1. β-ZrF4(100) with one additional formula unit of ZrF4, reaction Zr* + 4 F* + 2 CH4(g) → ZrF2(CH3)2(g) + 2 HF(g) at the added Zr atom (originally bonded to 6 F), 1.54 nm² surface cell: r2SCAN+rVV10 (remark: this method missed its lab check on which materials etch) overall ΔE per removed atom 6.91 eV
2. bulk solid In2O3 in Ia-3, etch reaction 1/2 In2O3(s) + 3 HCl(g) + NH3(g) → InCl3(NH3)(g) + 1.5 H2O(g): HSE06-D3(BJ)//r2SCAN+rVV10 (remark: only r2SCAN+rVV10 has a lab check's verdict; the last uptake includes an O atom's return to its site) overall ΔE per removed atom -1.60 eV
3. ZnF2(110) surface, reaction Zn* + 2 F* + HBr(g) → Zn vacancy + ZnFBr(g) + HF(g) at a top Zn atom (originally bonded to 5 F), 1.65 nm² surface cell: r2SCAN+rVV10 (remark: this method missed its lab check on which materials etch) overall ΔE per removed atom 3.19 eV
4. bulk LaF3 in P-3c1, etch reaction LaF3(s) + NMe3(g) → LaF3(NMe3)(g): HSE06-D3(BJ)//r2SCAN+rVV10 (remark: only r2SCAN+rVV10 has a lab check's verdict) overall ΔE per removed atom 3.31 eV
5. HfF4(100) surface with one added formula unit of HfF4, reaction Hf* + 4 F* + SiBr4(g) → HfF3Br(g) + SiFBr3(g) at the added Hf atom (originally bonded to 6 F), 1.52 nm² surface cell: rev-vdW-DF2//r2SCAN+rVV10 (remark: r2SCAN+rVV10 missed its lab check on which materials etch) overall ΔE per removed atom 1.12 eV
6. fluorinated α-Al2O3 (0001) surface with an F coverage of 15.3 nm⁻², reaction Al* + 3 F* + 2 Hdmae(g) → Al vacancy + AlF(dmae)2(g) + 2 HF(g) (dmae = 2-dimethylaminoethoxide) at a top Al atom (originally bonded to 3 O and 3 F), 1.37 nm² surface cell: ωB97M-V//r2SCAN+rVV10 (remark: r2SCAN+rVV10 missed its lab check on which materials etch) overall ΔE per removed atom 3.58 eV
7. sixfold-coordinated site on GaF3(01-12), reaction Ga* + 3 F* + 2 Hhfac(g) → Ga vacancy + GaF(hfac)2(g) + 2 HF(g) at a top Ga atom (originally bonded to 6 F), 2.01 nm² surface cell: ωB97M-V//r2SCAN+rVV10 (remark: r2SCAN+rVV10 missed its lab check on which materials etch) overall ΔE per removed atom 3.32 eV
8. (-111)-oriented β-ZrF4 surface, reaction Zr* + 4 F* + 4 SiCl4(g) → Zr vacancy + ZrCl4(g) + 4 SiFCl3(g) at a top Zr atom (originally bonded to 6 F), 1.80 nm² surface cell: ωB97M-V//r2SCAN+rVV10 (remark: r2SCAN+rVV10 missed its lab check on which materials etch) overall ΔE per removed atom 1.53 eV
9. fluorinated monoclinic ZrO2(-111), with 18.0 F per nm², reaction Zr* + 4 F* + 3 Sn(acac)2(g) → Zr vacancy + ZrF(acac)3(g) + 3 SnF(acac)(g) at a top Zr atom (originally bonded to already come out onto the surface, 6.4 Å from its site, and has 6 F), in a rebuilt form of the surface, 1.33 nm² cell: r2SCAN+rVV10 (remark: this method missed its lab check on which materials etch; the surface has many rebuilt forms, and lower ones may exist; the surface is metastable, as it has a lower form) overall ΔE per removed atom 1.64 eV
10. surface-fluorinated bixbyite Y2O3(111) (F coverage: 3.1 atoms/nm²), reaction Y* + 3 F* + 3 SiCl4(g) → Y vacancy + YCl3(g) + 3 SiFCl3(g) at a top Y atom (originally bonded to 3 O and 3 F), 1.94 nm² surface cell: ωB97M-V//r2SCAN+rVV10 (remark: r2SCAN+rVV10 missed its lab check on which materials etch) overall ΔE per removed atom 7.56 eV
11. a-HfO2 with 6.7 F/nm², reaction Hf* + 4 F* + 2 HBr(g) → Hf vacancy + HfF2Br2(g) + 2 HF(g) at a top Hf atom (originally bonded to 5 F and 1 O), 1.19 nm² surface cell: ωB97M-V//r2SCAN+rVV10 (remark: r2SCAN+rVV10 missed its lab check on which materials etch; one patch of a glass that a learned potential made; the surface is metastable, as it has a lower form) overall ΔE per removed atom 4.86 eV
12. α-AlF3(01-12) at its fivefold site, reaction Al* + 3 F* + 2 SiBr4(g) → Al vacancy + AlFBr2(g) + 2 SiFBr3(g) at a top Al atom (originally bonded to 5 F), 1.92 nm² cell: ωB97M-V//r2SCAN+rVV10 (remark: r2SCAN+rVV10 missed its lab check on which materials etch) overall ΔE per removed atom 4.83 eV